DFT results

Formula; System; Method; Remark; Lowest-formation-energy charge state at the VBM of monoclinic HfO2 [e]; Equilibrium charge state q for EF at the monoclinic HfO2 CBM [e]
Hf on Si's site near the interface of monoclinic HfO2(001) on amorphous SiO2; 2.6 Å into the amorphous SiO2 from interface 2, at a site bonded to 4 O; HISS; "one site in one model; shallow levels aren't counted; includes a wider rearrangement of the stack; its depth differs with its charge"; 2; 0.00